Task: estimate the PET-OMat-S (machine-learned potential) result for Zr4WMn5 (space group P4/mmm) (remark: without LO-TO splitting).
Answer: highest Γ-point phonon frequency 269 cm-1

Q: What does GGA-PBEsol give for BaCuPS4 (space group I-4) (remark: without LO-TO splitting)?
A: The highest Γ-point phonon frequency is 511 cm-1.

Task: estimate the r2SCAN+D3(BJ) result for C3F6 (space group P-1) (at 4 GPa) (remark: without LO-TO splitting).
Answer: highest Γ-point phonon frequency 1837 cm-1

Task: estimate the GGA-PBEsol result for Ag4Zn3 (space group I4/mmm) (remark: without LO-TO splitting).
Answer: highest Γ-point phonon frequency 176 cm-1

Task: estimate the PET-OMat-S (machine-learned potential) result for Pb2Zn5S5Se2 (space group R3m) (remark: without LO-TO splitting).
Answer: highest Γ-point phonon frequency 312 cm-1

Q: What does HSE06+D3(BJ) give for C32H16O6 (space group P21/c) (remark: doubtful: the cell isn't fully relaxed; without LO-TO splitting)?
A: The highest Γ-point phonon frequency is 3246 cm-1.

Task: estimate the GGA-PBEsol result for NbCo2Si (space group Fm-3m) (remark: without LO-TO splitting).
Answer: highest Γ-point phonon frequency 289 cm-1

Q: What does GGA-PBEsol give for Sr3Li2Zn2Sb4 (space group P-3m1) (remark: without LO-TO splitting)?
A: The highest Γ-point phonon frequency is 408 cm-1.

Task: estimate the r²SCAN result for LiNCO (space group R3m) (remark: without LO-TO splitting).
Answer: highest Γ-point phonon frequency 2290 cm-1

Q: What does MACE-MPA-0 (machine-learned potential) give for Fe7Co3 (space group P3m1) (remark: without LO-TO splitting)?
A: The highest Γ-point phonon frequency is 192 cm-1.

Q: What does PET-OMAD-S+D3(BJ) (machine-learned potential) give for ordered Al0.5Ga0.5S (space group Cm) (remark: without LO-TO splitting)?
A: The highest Γ-point phonon frequency is 438 cm-1.

Task: estimate the GAM result for AuInGeSe4 (space group I-4) (remark: without LO-TO splitting).
Answer: highest Γ-point phonon frequency 244 cm-1